Computed values

Sc4Pd3Zn [P4/mmm, #123], neutral vacancy on the scandium sublattice (VSc) (next to 8 Pd and 6 Sc), 32-atom supercell, elemental reference states / PET-OMAD-S (machine-learned potential) / formation energy E_f: 2.4 eV
La2TaNbO8 [C2, #5], neutral vacancy on the oxygen sublattice (VO) (site 2 of 4), 24-atom supercell, elemental reference states / DFT-r2SCAN / formation energy E_f: 6.2 eV
Pd2Te2SeS, boron-on-selenium substitution (BSe) in a sheet, 1 out of 4 / optB88-vdW (remark: doubtful) / work function: 6.2 eV
CaYAuGe [F-43m, #216], (110)-oriented surface, film thickness 5.0 Å / DFT-HSE06 (remark: doubtful: it includes the strain energy of another functional's geometry) / E_surf: 0.7 J/m^2
FePd2Cu [P4/mmm], neutral Pd vacancy, 32-atom cell / DFT-HSE06 / DOS within ~0.4 eV of E_F: 0.341 states/eV per atom / degree of spin polarisation around E_F: -45.06 % / M_tot per cell: 30.64 Bohr magnetons / highest spin moment of any atom: 3.550 Bohr magnetons
MnCu3Al6 [P3m1, #156], (11-20)-oriented surface, film thickness 4.1 Å / DFT-PBEsol / magnetic moment: 0.4 μ_B/atom
BiSeCl (bismuth selenochloride) [P2_1/m, #11] / MACE-MPA-0+D3(BJ) (machine-learned potential) / bulk modulus B: 19 GPa
Ti4Ru2Fe4Ir2Zn3Ga [Fmm2, #42] / MACE-MPA-0 (machine-learned potential) / volume per atom: 14 Å³ per atom
ceria (CeO2) [Fm-3m], (111) surface, 9.3 Å film / HISS (remark: doubtful: it includes the strain energy of another functional's geometry) / E_surf: 0.9 J/m^2 [experiment: CeO2 (Fm-3m): mean surface energy 0.86 J/m² (surface enthalpy, hydrated surface, averaged over facets, calorimetry on nanoparticles)]
Ga2Al3O8 [C2/m], S substituting for O (site 1 of 3), 1 in 16 / DFT-r2SCAN / energy of substitution: 4.7 eV
Ca3Ir2B [C2/c], neutral Ca-on-Ir antisite, 24-atom cell, from the pure elements / DFT-PBEsol / formation energy E_f: 2.6 eV
CaAuP [P63/mmc], Si substituting for P, 1 in 8 / DFT-PBEsol / energy of substitution: 0.6 eV
GaAsS3Se [P1, #1], neutral vacancy on the arsenic sublattice (VAs), supercell of 36 atoms / MGGAC / calculated largest energy gap near the Fermi level: 1.154 eV / calculated highest occupied to lowest unoccupied eigenvalue gap: 0.581 eV
NaBa3Ta2O9 [P-3m1, #164], nitrogen-on-oxygen substitution (NO) (next to 2 Ta), 1 out of 18 / DFT-PBEsol / DOS within ~0.4 eV of E_F: 0.460 states/eV per atom
V2MoB4 [Immm, #71] / HSE12s / DOS within ~0.4 eV of E_F: 0.313 states/eV per atom
CdHgZn3S5 [Pm, #6] / DFT (LDA) / conduction-band effective mass: 0.12 m0
Ta5Mo [Cmmm, #65] / DFT-HSE06 / calculated bandgap: 0.0 eV
Ir3Co4 [R-3m], (11-20) surface, 6.6 Å film / DFT (LDA) / magnetic moment: 1.0 μ_B/atom
Rb2KOCl [Cmcm, #63], neutral lithium interstitial (Li_{i}), 30-atom supercell, elemental reference states / DFT-r2SCAN / formation energy E_f: 0.3 eV
Mo2W2Pd7Pt [Pmm2, #25] / PET-OMat-S (machine-learned potential) / transverse elastic wave velocity in the polycrystal: 2.633 km s⁻¹ / Debye characteristic temperature from elastic data: 354.2 K
blue gold (AuIn2), titanium-on-gold substitution (TiAu), 1 out of 8 / MS-PBEl (remark: doubtful: it includes the strain energy of another functional's geometry) / energy of substitution: 1.8 eV
MgCdZnSe3 [P6_3mc, #186], (10-10)-oriented surface, film thickness 7.2 Å / HISS / calculated bandgap: 3.0 eV
TiTaMoAl [P4mm, #99] / r²SCAN+SOC / DOS within ~0.4 eV of E_F: 0.524 states/eV per atom
Ca4RhPd3 [P4/mmm], neutral Rh-on-Ca antisite, 32-atom cell / DFT-r2SCAN / DOS within ~0.4 eV of E_F: 0.497 states/eV per atom
FeCo4Ni8 [C2/m], (100) surface, 11.6 Å film / HISS (remark: doubtful: the cells may be in different spin or electronic states, so their differences needn't come from the stated change) / DOS within ~0.2 eV of E_F: 0.158 states/eV per atom / degree of spin polarisation around E_F: 32.10 % / highest spin moment of any atom: 3.240 Bohr magnetons
MgFeC2O6 [R-3, #148] / r²SCAN+rVV10 / DOS within ~0.4 eV of E_F: 0.277 states/eV per atom / degree of spin polarisation around E_F: -100 % / highest spin moment of any atom: 3.589 Bohr magnetons
BaAg2VS4 [I222, #23], (010)-oriented surface, film thickness 10.5 Å / EV93 / DOS within ~0.2 eV of E_F: 0.265 states/eV per atom / degree of spin polarisation around E_F: 100 % / highest spin moment of any atom: 1.664 Bohr magnetons
ordered W0.5Mo0.5Rh [Pmm2, #25] / DFT-HSE06 / DOS within ~0.4 eV of E_F: 0.628 states/eV per atom
ZrSnS4 [P2_1, #4], (100)-oriented surface, film thickness 12.5 Å / r²SCAN+D3(BJ)-ATM / E_vac − E_VBM: 6.8 eV
Ga3Al2N2As3 [Cm, #8], neutral vacancy on the gallium sublattice (VGa) (site 3 of 3), 40-atom supercell, elemental reference states / DFT-r2SCAN / formation energy E_f: 2.2 eV
m-hafnia, (110)-oriented surface, film thickness 10.8 Å / DFT-HSE06 / E_vac − E_VBM: 6.8 eV
Y5Ru2O12 [C2/m, #12], rhodium-on-ruthenium substitution (RhRu), 1 out of 4 / mBEEF / M_tot per cell: 9 Bohr magnetons / highest spin moment of any atom: 2.022 Bohr magnetons